First-principles data

1. an O vacancy with added N near the interface of amorphous HfO2 on amorphous Al2O3, 0.1 Å into the amorphous Al2O3 from interface 1: TASK (remark: one site in one model; the glass itself may hold the carrier; includes a wider rearrangement of the stack; the same calculation in HSE06 missed its lab check) (+2/+1) charge transition level above the a-HfO₂ VBM 0.91 eV